compound, space group, case, theory, remark, emission FWHM at 0 K for hole capture in charge state -2 [eV]
monoclinic hafnium oxide, P21/c, "hydrogen-aluminum pair (H_i–Al_Hf), net spin 1 μB at charge -1 and 0 μB at charge -2, in a metastable form at charge -2", HISS, one charge is never the lowest (negative U); a lower electronic state was found; depends on the cell's size; the host also self-traps holes; such values missed their lab check, 0.51